H-covered GaN(10-10) at a coverage of 8.1 H atoms/nm², starting from the clean surface, 0.99 nm² slab cell
functional: r2SCAN+rVV10
remark: from a provisional projection
mean H-Ga ICOHP for added H bonded to 1 Ga: -6.10 eV
mean H-Ga bond order (ICOBI) for added H bonded to 1 Ga: 0.87